Computed values

[r²SCAN-D4//ωB97X-D3(BJ)] splitting of a free TiF2(OH) molecule into neutral TiF(OH) and F fragments (remark: not checked against measurements): ΔE_diss(0 K) = 6.47 eV
[B2GP-PLYP-D3(BJ)//ωB97X-D3(BJ)] cleavage of the Si(NH2)2–NH2 bond in gas-phase Si(NH2)3 (remark: not checked against measurements): ΔE_diss(0 K) = 2.40 eV
[PBE0-D3(BJ)//ωB97X-D3(BJ)] cleavage of the Mn(OH)(CO)2–CO bond in gas-phase Mn(OH)(CO)3 (remark: not checked against measurements; a ground state's spin is unsure): ΔE_diss(0 K) = 1.13 eV
[PBE0-D3(BJ)//ωB97X-D3(BJ)] gas-phase dissociation GaMe2(SMe) → GaMe(SMe) + CH3 (remark: not checked against measurements): ΔE_diss(0 K) = 3.07 eV